Calculated properties

KAu4Ge2 [I4/mcm] by PET-OMAD-S (machine-learned potential) => energy of formation -0.11 eV per atom
Zn2SO [P4/mmm], (110) surface, 7.1 Å film by revPBE => electron affinity 4.25 eV
ordered InGa0.5Al0.5O3 [R3], neutral Al vacancy (V(Al)), 40-atom supercell, referenced to the pure elements by MACE-MPA-0 (machine-learned potential) => defect formation energy 11.30 eV
PbMgSSe [R3m] by optB88-vdW => calculated smallest direct gap 1.212 eV
ZrSSe [P3m1], sheet, 2 layers by SCAN (remark: doubtful) => ionization potential 6.15 eV
PbSnSSe [R3m] by PBE => lattice constant a 4.265 Å, lattice constant c 21.00 Å, density 6.578 g/cm³, mean distance to the nearest neighbour 2.958 Å, shortest distance between two atoms 2.946 Å
Ga2PAs [P3m1], Ge substituting for Ga (site 4 of 6), 1 in 18 by r2SCAN => lattice constant a 3.948 Å, lattice constant c 19.21 Å, mean distance from the doped site to its 4 nearest neighbours 2.426 Å, change in volume per atom 0.640 %
Hf5Al2C3 [R-3m] by PBEsol => lattice constant a 3.252 Å, lattice constant c 50.76 Å
Hf4C3N [Pm-3m], P dopant on a C site (P(C)), 1-in-12 replacement by PBE => density of states within about 0.4 eV of the Fermi level 0.198 states/eV per atom
bcc gold, (001) surface plane, 11.6 Å thick layer by PET-MAD-S 1.6 (machine-learned potential) => surface energy 1.22 J/m² [measured: Au (Fm-3m): mean surface energy = 1.39 J/m² (at melting point)]
Ga2AsSb [P3m1] by r2SCAN+D3(BJ) => density of states within about 0.4 eV of the Fermi level 0.034 states/eV per atom
Ti2CN [C2/m], (010) surface, 6.0 Å film by PBE => work function 3.31 eV